First-principles data

rocksalt ZrC (space group Fm-3m) by LDA (VWN) => D(E) averaged from about 0.2 eV below to about 0.2 eV above EF 0.156 states/eV per atom, Fermi-surface average of vF 5.533 10⁵ m/s